Calculated properties

When the etch step Cl2(g) → Cl (on its neighbour Ge) + Cl (on the site's own Ge), with the surface's Ge-Ge (the named bond) parted (the first reaction of Cl2 near the Ge-Ge back bond of (*Ge)2GeF2; once the site has reacted with 1 F2) on Ge(111) with one F bonded to every outermost Ge atom (cell area 1.25 nm²) is calculated with r2SCAN+rVV10 (remark: not checked against measurements; an adsorbed atom starts beneath the surface), the adsorption energy before reaction (negative if bound) is -0.26 eV and the reaction energy (from the separated reactants to the product) is -1.70 eV.
We ran DD-RSH-CAM on substitutional Pt on the Sr site (PtSr) in Aurivillius-phase strontium bismuth tantalum oxide (Cmc21) and found that its distance from the Pt atom to its nearest neighbour, O (charge +2) is 1.94 Å, its displacement of the Pt atom from the lattice site (charge +2) is 0.82 Å, its distance from the Pt atom to its nearest neighbour, O (charge 0) is 2.01 Å, its displacement of the Pt atom from the lattice site (charge 0) is 1.79 Å, its distance from the Pt atom to its nearest neighbour, O (charge -2) is 2.00 Å and its displacement of the Pt atom from the lattice site (charge -2) is 1.82 Å.
We ran ωB97M-V//r2SCAN+rVV10 on the reaction Mg* + 2 F* + 2 Hacnac(g) → Mg vacancy + Mg(acnac)2(g) + 2 HF(g) (acnac = 4-iminopent-2-en-2-olate) at a top Mg atom (originally bonded to 5 F) on (110) surface of MgF2 (cell area 1.58 nm²) (remark: r2SCAN+rVV10 missed its lab check on which materials etch) and found that its overall reaction energy per atom removed is 4.99 eV.
When Nb substituted for one Mo atom 0.1 Å beneath the Mo/Si-terminated tetragonal MoSi2(110) surface is calculated with rev-vdW-DF2 (remark: this method missed its lab check on pure metals), the substitution energy (Nb taken from solid Nb, Mo returned to solid Mo) is -0.12 eV and the segregation energy (from the like site 4.6 Å deep, negative if this site is favored) is -0.30 eV.
When interstitial H next to interstitial H in rhombohedral LaAlO3 (R-3c) (charge +2, Ci symmetry, local vibrational mode: the highest of 5, shared by the defect's H and H) is calculated with PBEsol at r2SCAN's lattice, the harmonic wavenumber is 3155 cm-1.
When the dissociation of adsorbed SiH2Cl2 into adsorbed SiH2Cl and Cl on the Si-terminated C54-TiSi2(111) surface precovered with 10.3 CH3/nm² (A = 1.36 nm²) is calculated with harmonic transition-state theory on r2SCAN+rVV10//rev-vdW-DF2 (remark: the same calculation in rev-vdW-DF2 missed its lab check on clean surfaces' barriers; the surface itself rearranges; the layer rearranges into a higher form than its reference, and a lower one may exist; an adsorbed state may be short-lived; the layer has a lower arrangement that the search missed; the layer rearranges into a lower form than its reference; may include a further rebuilding of the surface; the barrier may be too low, as DFT didn't follow the whole path; may be too fast, as any rise to the separated fragments isn't counted), the log10 of the backward rate constant in s⁻¹ (300 °C, per site at unit coverages) is 1.8.
We ran DFT-r2SCAN on C substituting for N in a stack of amorphous HfO2 sandwiched between TiN(001) electrodes (electrode termination layer at interface 1, number of Ti neighbours = 5, sheet density 8.6×10¹³/cm²) (remark: one site in one model; only its sign was checked against measurements) and found that its shift of the electron barrier (positive if the effective work function rises) is 0.03 eV.
When tetragonal (P42/nmc) HfO2 co-doped with 6.25 at.% Sc and 6.25 at.% P (cation basis) (relaxed lattice parameters and positions (zero stress), one Hf28Sc2P2O64 SQS, no configurational averaging) is calculated with DFT (LDA) (remark: not checked against measurements; the tetragonal cell is distorted, and is tetragonal only on average), the shortest edge of the pseudocubic cell is 5.000 Å, the middle edge of the pseudocubic cell is 5.026 Å and the longest edge of the pseudocubic cell is 5.104 Å.
We ran HISS on H at an interstitial site (H_i) in calcium difluoride (CaF2) (Fm-3m) (total magnetization (μB): 0 for q = +1, 1 for q = 0) (remark: one charge is never the lowest (negative U); such values missed their lab check) and found that its vertical photoionization energy (electron release from charge 0) is 9.95 eV and its vertical emission energy if radiative (hole capture at charge 0) is 0.65 eV.
When solid Re(Me)4O (molecular solid crystallizing in C2/c, primitive cell containing 2 formula units) is calculated with rev-vdW-DF2 (remark: this method missed its lab check on differences between like compounds), the change in zero-point energy on sublimation is -4.0 kJ/mol.
When a free-standing 1.2 nm thick (10-10) film of NbSi2 (P6222) (17 atomic layers, both faces Si-terminated and cut 0.66 Å above the next Si layer) is calculated with PBEsol + non-self-consistent spin-orbit coupling on rescaled r2SCAN geometries, the density of states at the Fermi level is 0.581 states/(eV atom).
When a N-on-B antisite defect (NB) in zinc-blende boron nitride (charge -1, spin 1/2, about Cs symmetry, nucleus: N with 2 N at 1.43 Å, part of the defect, 1.9 Å from the atom with the most spin) is calculated with DD-PBE0 on HSE06 geometries, the isotropic ¹⁴N hyperfine coupling a is 293 MHz, the axial ¹⁴N hyperfine coupling b (A∥ = a + 2b) is 18.6 MHz, the quadrupole coupling eQVzz/h of ¹⁴N is -8.70 MHz and the net spin on the atom (in its Voronoi cell) is 0.404 electrons.
When a Cl atom (bonded to Si) of intact adsorbed Si(nPr)Cl3 on adsorbate-free W(110) (adsorbed at a surface density of 0.88 × 10¹⁴ per cm²) is calculated with r2SCAN on r2SCAN+rVV10 geometries (remark: at best metastable, as a reacted form is lower), the Bader charge of Cl (ground state) is -0.74 e.
When a regular silicon–oxygen bond near the interface of monoclinic HfO2(001) on amorphous SiO2 (0.6 Å into the amorphous SiO2 from interface 1, total charge 0, reaction: Si-O + HCl → Si-Cl + H-O) is calculated with RPBE (remark: one path at one site in one model; the bonds that change differ from those named; an end point may not be fully relaxed; not checked against measurements), the forward barrier is 2.19 eV, the reverse barrier is 0.93 eV and the reaction energy (final less initial state) is 1.26 eV.
We ran harmonic transition-state theory on optB88-vdW//rev-vdW-DF2 on the reaction Rh(acac)(CO)2* → Rh(CH3C(O)CHC(CH2)O)(CO)2* + H* on Rh(211) precovered with 1.7 acac per nm² (1.78 nm² cell, acac: acetylacetonate) (remark: the same calculation in rev-vdW-DF2 missed its lab check on clean surfaces' barriers; may be too fast, as any rise to the separated fragments isn't counted) and found that its log10 of the forward rate constant in s⁻¹ (200 °C) is 0.9, its log10 of the forward rate constant in s⁻¹ (300 °C) is 2.8 and its log10 of the forward rate constant in s⁻¹ (400 °C) is 4.2.
When a Ga atom (bonded to 4 O; to 6 O without the defect; 2.18 Å from the defect) at an O vacancy with one H 3.4 Å away (charge +1; as H on metal; the missing O was bonded to 1 In and 3 Ga; the metals nearest to the vacant site are Ga at 1.8 Å, Ga at 2.0 Å, Ga at 2.2 Å, In at 2.7 Å and Ga at 3.3 Å) in amorphous In-Ga-O with In:Ga = 1:2 is calculated with HSE06 on r2SCAN geometries (remark: such values missed their lab check; a learned potential made the glass), the quadrupole coupling C_Q of ⁷¹Ga is 16.9 MHz.
We ran DFT-r2SCAN on C bound to the Ni vacancy in nickel monosilicide (NiSi) (Pnma) (C coordinated by 4 Si and 1 Ni) and found that its shortest C-Si distance is 1.89 Å, its shortest C-Ni distance is 2.00 Å and its distance of C from the nearest ideal Ni site (a vacated one) is 0.91 Å.
We ran LAK on r2SCAN geometries on ZnSe (space group F-43m) doped with N to 1.4×10²¹ cm⁻³ (6.25% substitution of Se) (neutral dopants in a periodic supercell, undoped r2SCAN lattice parameters, without SOC) (remark: the same calculation in HSE06 missed its lab check) and found that its calculated change in the band gap on doping (between the host-like band edges) is -0.301 eV.
We ran optB88-vdW//rev-vdW-DF2 on CH3CH(CH3)OH(ads) → CH3C(CH3)OH(ads) + H(ads) on Ru(0001) with 1.3 nm⁻² of preadsorbed 2,3-dimethylbutadiene (1.59 nm² cell, dmbd: 2,3-dimethylbutadiene) (remark: the same calculation in rev-vdW-DF2 missed its lab check on clean surfaces' barriers) and found that its activation barrier from the adsorbed reactant is 0.79 eV.
We ran r2SCAN with semicore states on an O atom (bonded to 3 Ga at 1.81 to 2.01 Å) in Ga2O3 in the amorphous state (defect-free, melt-quenched sample 6) (remark: such values missed their lab check; a learned potential made the glass) and found that its quadrupole coupling C_Q of ¹⁷O is 5.43 MHz.
We ran DFT-PBEsol on the band of the antisymmetric deformation of SiH3 bonded to O (mixed with the bend of OH bonded to Ga and In; the higher in wavenumber of 2 such; one mode per cell) at the reacting site after the step O-H* + SiH3(NiPr2) → O-SiH3* + HNiPr2 on OH-terminated amorphous InGaZnO4 (6.9 OH nm⁻²) (simulation cell of 1.2 nm²) (remark: not checked against measurements; one small patch, and a learned potential made the glass; the product may have lower forms) and found that its infrared intensity (per cell, field normal to the surface) is 1.1 km/mol.
We ran CCSD(T)//ωB97X-D3(BJ) on the gas-phase dissociative ionization e⁻ + La(NH2)(OEt)2 → La(NH2)(OEt) + OEt⁺ (rearranged) + 2 e⁻ (remark: not checked against measurements) and found that its thermochemical threshold energy at 0 K is 11.04 eV.
When Ge on Ta's site at the 1/2⟨111⟩ 71° mixed dislocation in Ta (Im-3m) (Burgers vector 1/2⟨111⟩, line along ⟨111⟩, glide plane (110), one defect per 8.5 Å of line) is calculated with RPBE on PBEsol geometries (remark: the same calculation in r2SCAN missed its lab check), the binding energy to the dislocation (positive if they attract) is 0.91 eV.
When the reaction Si-O + HCl → Si-Cl + H-O of one molecule with one Si-O bond in amorphous La2Si2O7 (mean over 2 typical bonds) is calculated with r2SCAN+rVV10 (remark: this method missed its lab check on reaction energies; a learned potential made the glass; the search is unsure in glasses with a metal; many such bonds gave no path; at some sites it includes a lasting rearrangement of the glass), the reaction energy (from the free gas and the empty glass, negative if favourable) is 1.94 eV.